## α-cristobalite SiO2(101) with a single-silanol density of 4.9 nm⁻², reaction O-W(NtBu)2(NMe2)* + H2O + H2O → O-W(NtBu)2(OH)* + HNMe2 + H2O (co-reactant's ligand exchange; following O-H* + W(NtBu)2(NMe2)2 → O-W(NtBu)2(NMe2)* + HNMe2; the grafted W is bonded to one O of the surface), 1.63 nm² cell
RPBE//r²SCAN+rVV10 results
remark: not checked against measurements
coadsorption energy of both molecules in the pre-reaction state, negative when bound: -0.02 eV
E_rxn (non-interacting reactants to non-interacting products): -0.22 eV
ΔE from infinitely separated reactants to infinitely separated products for the best of the sites tested: -0.35 eV
reaction energy from isolated reactants to adsorbed products (before desorption): -0.22 eV
E_des (both gaseous products): 0.00 eV

## β-Si3N4(0001) with 6.0 × 10¹⁴ Cl/cm² and 6.0 × 10¹⁴ NH/cm², etch step (*N)2(*NH)SiCl + HCl(g) + H2O(g) → (*N)2SiCl2···*NH2 + H2O(g) (HCl adding across the Si-N back bond (to *NH), with H2O as the proton's relay), 1.50 nm² cell
rev-vdW-DF2//r²SCAN+rVV10 results
remark: not checked against measurements
total binding energy of the two coadsorbed reactants relative to the free molecules and surface (negative if bound): -0.56 eV
E_rxn (non-interacting products minus non-interacting reactants): 1.65 eV

## H-covered Si(111) with one adatom bound to each topmost Si, etch step (*Si)GeH2(OH) + HF(g) + H2O(g) → *SiH + GeH2F(OH)(g) + H2O(g) (HF breaking the last Ge-Si back bond, with H2O as the proton's relay), 1.15 nm² cell
r²SCAN+rVV10 results
remark: not checked against measurements; the reference surface relaxed to a lower form
total binding energy of the two coadsorbed reactants relative to the free molecules and surface (negative if bound): -1.02 eV
E_rxn (non-interacting products minus non-interacting reactants): -0.23 eV
reaction energy from separated reactants to adsorbed products: -0.73 eV
energy to remove the two co-adsorbed product molecules to the gas phase: 0.49 eV

## H-covered Ge(110) with one adatom bound to each topmost Ge, etch step (*Ge)(*GeH)2GeH + HF(g) + H2O(g) → (*GeH)2GeHF + *GeH + H2O(g) (HF breaking the Ge-Ge back bond, with H2O as the proton's relay), 1.36 nm² cell
r²SCAN+rVV10 results
remark: not checked against measurements
total binding energy of the two coadsorbed reactants relative to the free molecules and surface (negative if bound): -0.71 eV
E_rxn (non-interacting products minus non-interacting reactants): 0.20 eV
reaction energy from separated reactants to adsorbed products: 0.10 eV
desorption energy E_des of the volatile product: 0.10 eV